DFT results

Within r²SCAN+rVV10, a (1 0 0) slab of BeTe$_3$Zn$_2$ (space group No. 44) (6.3 Å film) (remark: doubtful: it includes the strain energy of another functional's geometry) is found to have a surface energy of 0.48 J/m².

A (1 1 0) slab of GaInSb$_2$ (space group No. 122) (6.7 Å film) was studied in DFT-HSE06, where its surface energy equals 0.49 J/m².